Computed values

According to rev-vdW-DF2, Tb2O2BrCl (P4/nmm) (remark: 4f moments left out) has a net magnetic moment per unit area of a freestanding monolayer of 0 μB per nm².

At the optB86b-vdW level, TmBiPo3 (R3m, rhombohedral) (remark: 4f moments left out) shows a net magnetic moment per unit area of a freestanding monolayer of 0 μB per nm².